First-principles data

At the r2SCAN level, IrSbP (#7) shows a net magnetic moment of 0.00 μB per atom.
At the r2SCAN+rVV10 level, Pb$_7$TaS$_2$ (#164) shows a net magnetic moment of 0.00 μB per atom.
At the r2SCAN level, NiW$_2$B$_2$ (#127) shows a net magnetic moment of 0.00 μB per atom.
At the r2SCAN+rVV10 level, RbNa3Pd2C4 (P3m1) shows a net magnetic moment of 0.00 μB per atom.
According to r2SCAN, MgCl$_2$O$_8$ (#148) has a net magnetic moment of 0.00 μB per atom.
According to r2SCAN, Co8Ni3Cu3 (P4/mmm) (remark: the magnetic order is undecided) has a net magnetic moment of 0.00 μB per atom.
According to r2SCAN, Al$_3$BC (#62) has a net magnetic moment of 0.00 μB per atom.
At the PBE level, Pb$_3$La$_4$ (#220) shows a net magnetic moment of 0.00 μB per atom.
According to r2SCAN, post-perovskite MgNaF$_3$ has a net magnetic moment of 0.00 μB per atom.
According to r2SCAN, VNbBC (#63) has a net magnetic moment of 0.09 μB per atom.
At the r2SCAN+rVV10 level, V$_2$Zn$_2$O$_7$ (#162) shows a net magnetic moment of 0.00 μB per atom.
According to r2SCAN+rVV10, ordered Mg$_{0.5}$Cd$_{0.5}$I$_2$ (#8) has a net magnetic moment of 0.00 μB per atom.
At the r2SCAN+U+rVV10 level, Mn(BF4)F (P4/n) shows a net magnetic moment of 0.00 μB per atom.
According to PBE, Cu$_2$NdO$_4$ (#15) (remark: 4f moments left out) has a net magnetic moment of 0.00 μB per atom.
According to r2SCAN, Be$_2$Ni$_2$Th (#139) has a net magnetic moment of 0.00 μB per atom.
At the r2SCAN level, Ru$_2$TaGd (#225) shows a net magnetic moment of 1.75 μB per atom.